| crystal | symmetry | functional | number of electrons per f.u. not assigned to any atom |
|---|---|---|---|
| Y$_2$CuAl$_7$ | #99 | r2SCAN | 0.69 |
| Sc$_3$Sn | #59 | r2SCAN | 0.03 |
| Mg$_{14}$ZrCu | #187 | r2SCAN | 0.16 |
| Rb$_5$RuO$_4$ | #129 | r2SCAN+rVV10 | 0.37 |